Computed values

Compound & Case & Functional & S(products) − S(reactants) at 298 K and 1 bar [J/(mol K)] \\
\hline
gas-phase reaction CH3CH2SH + SiCl(OSiH3)3 → HCl + Si(OSiH3)3(SCH2CH3) & second reactant: a molecular model of a chloride; surface modeled: silica & ωB97X-D3(BJ) & -45.8 \\